Computed values

[GGA-PBEsol] Al6BAs7 (R3m), under biaxial strain of +2.25% in the (0001) plane, other dimensions fixed: calculated smallest direct gap = 0.207 eV
[HSE06] PuRh2Si2 (I4/mmm), +2% biaxial strain in the (100) plane (remark: not the ground state): calculated band gap = 0.00 eV
[LDA] CrPS3 (C2/m): formation energy = -0.52 eV per atom
[TPSS] Ge5C3 (P-4m2): reflectance at 589 nm = 34.65 %, refractive index at 589 nm = 3.136, extinction coefficient at 589 nm = 1.444, refractive index at 193 nm = 1.256, extinction coefficient at 193 nm = 2.801